Simulation summary

* ordered Mg₀.₂₅Hg₀.₇₅Se₀.₅Te₀.₅ (space group Pmm2), phosphorus substituting for selenium (P_Se) (next to 4 Hg), 1 of 8 replaced: DFT-r2SCAN cell parameter a 4.473 Å, unit-cell parameter b 4.444 Å, cell length c 12.63 Å, ⟨d⟩ from the doped site to its 4 NNs 2.468 Å, relative change in volume per atom -1.191 %
* Ti₄Ir₇Si₆ (space group Im3̄m): DFT-PBEsol cell parameter a 7.850 Å
* ordered Mg₀.₅Zn₀.₅Sc (space group P4mm), aluminum substituting for zinc (Al_Zn), 1 of 8 replaced: DFT-r2SCAN cell parameter a 3.158 Å, cell length c 8.474 Å, ⟨d⟩ from the doped site to its 12 NNs 2.980 Å, relative change in volume per atom 0.242 %
* BaPbTi₂O₆ (space group Amm2), tin substituting for lead (Sn_Pb), 1 of 4 replaced: DFT-HSE06 cell parameter a 3.852 Å, unit-cell parameter b 7.690 Å, cell length c 9.302 Å, ⟨d⟩ from the doped site to its 8 NNs 2.644 Å, relative change in volume per atom 2.790 %
* Ca₃Pt₄Ga₂ (space group C2/m): DFT-r2SCAN cell parameter a 10.44 Å, unit-cell parameter b 4.241 Å, cell length c 8.671 Å, ρ 9.157 g/cm^3, mean nearest-neighbour (NN) spacing 2.689 Å, ∠(a, c) of the conventional cell 100.8 °
* In₃Ga₃S₂Se₄ (space group P3m1): r2SCAN+D3(BJ) cell parameter a 3.823 Å, cell length c 24.54 Å
* Hf₂Zr₂Al₂C₅ (space group Cm), silicon substituting for aluminum (Si_Al) (4-fold site), 1 of 6 replaced: DFT-r2SCAN cell parameter a 5.829 Å, unit-cell parameter b 3.366 Å, cell length c 14.98 Å, ⟨d⟩ from the doped site to its 4 NNs 1.946 Å, relative change in volume per atom -0.807 %
* NbNi₂Al₅ (space group C2/m), cobalt substituting for nickel (Co_Ni), 1 of 8 replaced: DFT-r2SCAN cell parameter a 5.573 Å, unit-cell parameter b 5.571 Å, cell length c 7.622 Å, ⟨d⟩ from the doped site to its 12 NNs 2.556 Å, relative change in volume per atom -0.237 %
* GaAl3N3P (space group Cm), Sn substituting for Ga, 1 in 4: DFT-r2SCAN cell parameter a 12.53 Å, unit-cell parameter b 3.253 Å, cell length c 5.831 Å, ⟨d⟩ from the doped site to its 4 NNs 2.447 Å, relative change in volume per atom 3.059 %
* Pd5AuIn4 (space group P4/mmm): DFT-r2SCAN cell parameter a 3.267 Å, cell length c 16.08 Å
* Cr2Ir (space group Fd-3m): DFT-r2SCAN cell parameter a 6.631 Å
* Au4CuGa (space group Cmmm): DFT-r2SCAN cell parameter a 4.206 Å, unit-cell parameter b 10.92 Å, cell length c 4.211 Å, ρ 15.82 g/cm^3, mean nearest-neighbour (NN) spacing 2.695 Å, closest atom–atom distance 2.692 Å